DFT results

luzonite Ga<sub>0.75</sub>Al<sub>0.25</sub>As, P<sub>i</sub> center, an ordered alloy; DFT-HSE06; distance from the P atom to its nearest neighbour, Ga (charge +1): 2.24 Å; distance from the P atom to its nearest neighbour, As (charge 0): 2.26 Å; distance from the P atom to its nearest neighbour, Ga (charge -1): 2.24 Å